Computed values

ZrPtS2Se2, sheet, +1.5% uniaxial strain along a shortest lattice vector / r2SCAN meta-GGA / directionally averaged hole effective mass (harmonic mean): 0.661 m0 / total energy per atom referenced to zero strain: 2.081 meV/atom / σ$_{2D}$ (uniaxial, tensile positive): 1.220 N/m